Computed values

With DD-RSH-CAM, we obtain for Bi2CaLi4 in C2/m a threshold energy for strong absorption (10 per micrometer) of 1.997 eV, an optical reflectivity at a wavelength of 589 nm of 42.91 %, a refractive index at 589 nm of 4.691, an optical extinction coefficient at a wavelength of 589 nm of 0.693, a refractive index at 193 nm of 0.770 and an optical extinction coefficient at a wavelength of 193 nm of 1.923.

With PBEsol+D3(BJ), we obtain for Mg4ZnSSe4 in P1 a threshold energy for strong absorption (10 per micrometer) of 3.697 eV, an optical reflectivity at a wavelength of 589 nm of 18.94 %, a refractive index at 589 nm of 2.541, an optical extinction coefficient at a wavelength of 589 nm of 0.000, a refractive index at 193 nm of 2.216 and an optical extinction coefficient at a wavelength of 193 nm of 1.511.

With HSEsol, we obtain for CuCoC8N12 in Cmmm (remark: not the ground state; doubtful) a threshold energy for strong absorption (10 per micrometer) of 6.281 eV, an optical reflectivity at a wavelength of 589 nm of 7.414 %, a refractive index at 589 nm of 1.748, an optical extinction coefficient at a wavelength of 589 nm of 0.000, a refractive index at 193 nm of 2.452 and an optical extinction coefficient at a wavelength of 193 nm of 0.350.

Calculations on ReTcLa2Na4N8 in C2 with DFT-PBEsol yield a threshold energy for strong absorption (10 per micrometer) of 2.079 eV, an optical reflectivity at a wavelength of 589 nm of 30.28 %, a refractive index at 589 nm of 3.361, an optical extinction coefficient at a wavelength of 589 nm of 0.514, a refractive index at 193 nm of 1.948 and an optical extinction coefficient at a wavelength of 193 nm of 1.716.

With DFT (r2SCAN), we obtain for a P_Ga center in delafossite GaCuO2 in R-3m (14.3% P) a threshold energy for strong absorption (10 per micrometer) of 2.871 eV, an optical reflectivity at a wavelength of 589 nm of 19.68 %, a refractive index at 589 nm of 2.573, an optical extinction coefficient at a wavelength of 589 nm of 0.218, a refractive index at 193 nm of 1.860 and an optical extinction coefficient at a wavelength of 193 nm of 0.874.

With DFT-PBEsol, we obtain for SnAlAgSe4 in Imma a threshold energy for strong absorption (10 per micrometer) of 1.615 eV, an optical reflectivity at a wavelength of 589 nm of 30.52 %, a refractive index at 589 nm of 3.370, an optical extinction coefficient at a wavelength of 589 nm of 0.552, a refractive index at 193 nm of 1.677 and an optical extinction coefficient at a wavelength of 193 nm of 2.148.

With DFT (r2SCAN), we obtain for CuBC4N4 in P-43m a threshold energy for strong absorption (10 per micrometer) of 3.509 eV, an optical reflectivity at a wavelength of 589 nm of 10.53 %, a refractive index at 589 nm of 1.961, an optical extinction coefficient at a wavelength of 589 nm of 0.000, a refractive index at 193 nm of 1.747 and an optical extinction coefficient at a wavelength of 193 nm of 0.201.

Calculations on Ag3TeSe2SF in Cm with DFT (r2SCAN) yield a threshold energy for strong absorption (10 per micrometer) of 1.677 eV, an optical reflectivity at a wavelength of 589 nm of 28.54 %, a refractive index at 589 nm of 2.840, an optical extinction coefficient at a wavelength of 589 nm of 1.073, a refractive index at 193 nm of 2.085 and an optical extinction coefficient at a wavelength of 193 nm of 0.939.

Calculations on Si2Sb2Te3S3 in P1 with rev-vdW-DF2 yield a threshold energy for strong absorption (10 per micrometer) of 1.498 eV, an optical reflectivity at a wavelength of 589 nm of 48.58 %, a refractive index at 589 nm of 4.738, a refractive index at 193 nm of 1.476 and an optical extinction coefficient at a wavelength of 193 nm of 2.014.

With DFT (r2SCAN), we obtain for Sr4SnS5 in I4/m a threshold energy for strong absorption (10 per micrometer) of 1.840 eV, a refractive index at 193 nm of 1.855 and an optical extinction coefficient at a wavelength of 193 nm of 1.223.

With r2SCAN50, we obtain for Zn3HgCdSe5 in Cm a threshold energy for strong absorption (10 per micrometer) of 4.330 eV, an optical reflectivity at a wavelength of 589 nm of 16.58 %, a refractive index at 589 nm of 2.373, a refractive index at 193 nm of 2.822 and an optical extinction coefficient at a wavelength of 193 nm of 1.144.

With DFT (r2SCAN), we obtain for ZnCd2S3 in Cm a threshold energy for strong absorption (10 per micrometer) of 3.411 eV, an optical reflectivity at a wavelength of 589 nm of 19.83 %, a refractive index at 589 nm of 2.582, an optical extinction coefficient at a wavelength of 589 nm of 0.229, a refractive index at 193 nm of 2.453 and an optical extinction coefficient at a wavelength of 193 nm of 1.843.

With DFT (r2SCAN), we obtain for BaAu2GeS2Se2 in P21212 a threshold energy for strong absorption (10 per micrometer) of 2.576 eV, an optical reflectivity at a wavelength of 589 nm of 25.93 %, a refractive index at 589 nm of 3.074, an optical extinction coefficient at a wavelength of 589 nm of 0.042, a refractive index at 193 nm of 1.978 and an optical extinction coefficient at a wavelength of 193 nm of 1.951.

Calculations on Zn3Mg3Hg2Cd2Se10 in Pm with mTASK yield a threshold energy for strong absorption (10 per micrometer) of 3.572 eV, an optical reflectivity at a wavelength of 589 nm of 18.06 %, a refractive index at 589 nm of 2.451, an optical extinction coefficient at a wavelength of 589 nm of 0.234 and a refractive index at 193 nm of 2.399.

Calculations on Yb6O6Se2S in P-31m with M11 yield a threshold energy for strong absorption (10 per micrometer) of 9.563 eV, an optical reflectivity at a wavelength of 589 nm of 9.672 %, a refractive index at 589 nm of 1.903, an optical extinction coefficient at a wavelength of 589 nm of 0.000, a refractive index at 193 nm of 2.089 and an optical extinction coefficient at a wavelength of 193 nm of 0.000.

Calculations on K2TlCsS2 in Pmn21 with WC yield a threshold energy for strong absorption (10 per micrometer) of 2.296 eV, an optical reflectivity at a wavelength of 589 nm of 25.00 %, a refractive index at 589 nm of 2.990, an optical extinction coefficient at a wavelength of 589 nm of 0.159, a refractive index at 193 nm of 1.489 and an optical extinction coefficient at a wavelength of 193 nm of 1.015.

With DFT (LDA), we obtain for rocksalt MgSe in Fm-3m a threshold energy for strong absorption (10 per micrometer) of 3.455 eV, an optical reflectivity at a wavelength of 589 nm of 24.67 %, a refractive index at 589 nm of 2.974, an optical extinction coefficient at a wavelength of 589 nm of 0.004, a refractive index at 193 nm of 2.410 and an optical extinction coefficient at a wavelength of 193 nm of 2.085. When it is measured, the refractive index is 2.44 (rock salt, at 589 nm).

Calculations on Mg2NH in Fd-3m with mBJ yield a threshold energy for strong absorption (10 per micrometer) of 4.143 eV, an optical reflectivity at a wavelength of 589 nm of 12.58 %, a refractive index at 589 nm of 2.099, an optical extinction coefficient at a wavelength of 589 nm of 0.004, a refractive index at 193 nm of 2.111 and an optical extinction coefficient at a wavelength of 193 nm of 1.136.

With PBE0, we obtain for Sn3Ca12SiO4 in Im-3m a threshold energy for strong absorption (10 per micrometer) of 1.150 eV, an optical reflectivity at a wavelength of 589 nm of 32.21 %, a refractive index at 589 nm of 3.114, an optical extinction coefficient at a wavelength of 589 nm of 1.203, a refractive index at 193 nm of 1.260 and an optical extinction coefficient at a wavelength of 193 nm of 1.788.

Calculations on CsH2I in Pmmn with hybrid DFT (HSE06) yield a threshold energy for strong absorption (10 per micrometer) of 5.854 eV, an optical reflectivity at a wavelength of 589 nm of 6.476 %, a refractive index at 589 nm of 1.683, an optical extinction coefficient at a wavelength of 589 nm of 0.000, a refractive index at 193 nm of 2.292 and an optical extinction coefficient at a wavelength of 193 nm of 0.852.

Calculations on Ag2CaGeS4 in I222 with HSEsol yield a threshold energy for strong absorption (10 per micrometer) of 3.317 eV, an optical reflectivity at a wavelength of 589 nm of 20.48 %, a refractive index at 589 nm of 2.653, an optical extinction coefficient at a wavelength of 589 nm of 0.013, a refractive index at 193 nm of 2.455 and an optical extinction coefficient at a wavelength of 193 nm of 1.663.

Calculations on ZrHfSr2O6 in P4/m with DD-r2SCANH yield a threshold energy for strong absorption (10 per micrometer) of 6.734 eV, an optical reflectivity at a wavelength of 589 nm of 10.86 %, a refractive index at 589 nm of 1.983, an optical extinction coefficient at a wavelength of 589 nm of 0.000, a refractive index at 193 nm of 2.502 and an optical extinction coefficient at a wavelength of 193 nm of 0.043.

Calculations on AgCuSr2Ba2Sb2 in P-4m2 with DFT (r2SCAN) yield a threshold energy for strong absorption (10 per micrometer) of 0.751 eV, an optical reflectivity at a wavelength of 589 nm of 36.81 %, a refractive index at 589 nm of 3.025, an optical extinction coefficient at a wavelength of 589 nm of 1.718, a refractive index at 193 nm of 0.856 and an optical extinction coefficient at a wavelength of 193 nm of 1.458.

With HLE17, we obtain for Mg2SbAs3 in Cmc21 a threshold energy for strong absorption (10 per micrometer) of 1.339 eV, an optical reflectivity at a wavelength of 589 nm of 30.10 %, a refractive index at 589 nm of 2.873, an optical extinction coefficient at a wavelength of 589 nm of 1.200, a refractive index at 193 nm of 1.829 and an optical extinction coefficient at a wavelength of 193 nm of 2.126.